Computed values

optB88-vdW//rev-vdW-DF2 predicts that the C–H activation step C5H6(a) → C5H5(a) + H(a) on molybdenum (110) (remark: the same calculation in rev-vdW-DF2 missed its lab check) has an E_a from the adsorbed reactant of 0.32 eV and a transition-state energy relative to the gas-phase reactant of -2.04 eV.